amorphous-phase Zr₂Al₂O₇, reaction Al-O + NH3 → Al-NH2 + H-O of one molecule with one Al-O bond, at one 1.78 Å bond picked as typical, with the attacked Al bonded to 5 O, and the leaving O to 2 Al and 1 Zr at angles of 95° and 136° to the bond / PBE0-D3(BJ) on r2SCAN+rVV10 geometries (remark: the same calculation in r2SCAN+rVV10 missed its lab check on reaction energies; a learned potential made the glass; other bonds change too; the search is unsure in glasses with a metal; the attacked bond doesn't fully break; includes a lasting rearrangement of the glass) / reaction energy (from the free gas and the empty glass, negative if favourable): 1.11 eV